First-principles data

Compound  Space group  Theory  Shear modulus (Hill average) [GPa]  Young's modulus (Hill average) [GPa]  Elastic constant C11 [GPa]  Elastic constant C12 [GPa]  Elastic constant C13 [GPa]  Elastic constant C33 [GPa]
In₂GaNAs₂  I4̄m2  PET-MAD-S 1.6 (machine-learned potential)  37.17  96.08  139.6  33.81  60.10  107.6
MgTi₂Cr  P4/mmm  SevenNet-0 (machine-learned potential)  41.48  111.1  213.4  78.70  88.38  130.1